Computed values

the gas-phase reaction CH2NCCH → CH2N + CHC | rev-vdW-DF2//PBE0-D3(BJ) (remark: not checked against measurements) | molar reaction enthalpy at 298 K: 466.5 kJ/mol
gas-phase reaction Si3H8 + H2O → SiH(SiH3)2(OH) + H2 | PBE0-D3(BJ) | enthalpy change of the reaction at 298 K: -48.4 kJ/mol | entropy of reaction at 298 K and 1 bar: -15 J/(mol K)